Computed values

| Crystal | Symmetry | Case | Theory | Remark | Result |
|---|---|---|---|---|---|
| tetragonal PtFe$_2$Ru | P4/mmm | uniaxial [110] strain of -1.6% | GGA-PBEsol | - | cell parameter a 3.786 Å; unit-cell edge length c 3.527 Å; calculated density 13.39 g/cm3; average distance from each atom to its closest neighbor 2.587 Å; shortest Ru–neighbor distance in the first coordination shell 2.587 Å; maximum first-shell bond length around ruthenium 2.694 Å |
| rhombohedral ordered K$_{0.8}$Li$_{0.2}$F | R-3m | - | GGA-PBEsol | - | average volume per atom 16.4 Å³ per atom |
| rhombohedral PtCdF$_6$ | R-3 | cell parameters taken from ZnPtF$_6$ | GGA-PBE | - | low-frequency dielectric constant 5.6 |
| rhombohedral Sn$_4$ZrEu$_5$O$_{15}$ | R-3m | - | PBE+U | - | largest atomic spin magnetic moment 6.740 Bohr magnetons |
| orthorhombic ordered W$_{0.5}$Mo$_{0.5}$Si$_2$ | Cmmm | - | GGA-PBEsol | doubtful: it includes the strain energy of another functional's geometry | enthalpy of formation -0.49 eV atom⁻¹ |
| trigonal TiReS$_2$Se$_2$ | P3m1 | pressure: 1.5 GPa | PBE+D3(BJ) | - | D(E) averaged from about 0.2 eV below to about 0.2 eV above E$_F$ 0.762 states/eV per atom |
| TaAs | I41md | - | GGA-PBE | - | enthalpy of formation -0.54 eV atom⁻¹ |
| HfCo4Al8 | I4/mmm | +4.5% biaxial strain in the (110) plane | DFT-LDA | - | calculated electronic band gap 0.00 eV |
| tetragonal AuPdSb | P4/nmm | - | DFT-LDA | - | calculated density 11.70 g/cm3; average distance from each atom to its closest neighbor 2.681 Å; cell parameter a 4.531 Å; unit-cell edge length c 5.878 Å; Pd-site bond length averaged over the 10 nearest neighbours 2.924 Å |
| trigonal GaAlCu$_2$O$_4$ | P-3m1 | (10-10)-plane biaxial strain: -1.6% | SevenNet-l3i5 (machine-learned potential) | - | strain-induced change in total energy 7.326 meV per atom; mean in-plane stress σ$_∥$ (positive = tensile) -6.985 GPa |
| trigonal ordered W$_{0.125}$Mo$_{0.875}$N | P3m1 | - | r²SCAN | - | average volume per atom 10.1 Å³ per atom |
| hexagonal Mn$_4$TaSc | P-6m2 | biaxially strained by +2.4% in the (0001) plane, cell otherwise fixed | GGA-PBE | - | D(E) averaged from about 0.4 eV below to about 0.4 eV above E$_F$ 1.341 states/eV per atom |